Computed values

a-InGaZnO$_{4}$ at a low density of 5.24 g/cm³, O atom (neighbours In at 2.11 Å (which has 6 O), In at 2.16 Å (5 O), In at 2.17 Å (6 O), In at 2.37 Å (6 O)), defect-free, quenched sample 8, 1 eV broadening, energy scale calibrated to ZnO's measured peak; r2SCAN with half a core hole (remark: such values missed their lab check; a learned potential made the glass); O K-edge absorption threshold (taken at a cross-section of 0.25 Mb) 531.35 eV; absorption-weighted mean photon energy ⟨E⟩ at the O K edge from 528 to 548 eV 538.36 eV; O K-edge XANES peak energy (peak 1 of 3) 533.6 eV; hν at the 2nd of 3 O K-edge absorption maxima 539.5 eV; oxygen K-edge NEXAFS peak position (3rd peak out of 3) 545.6 eV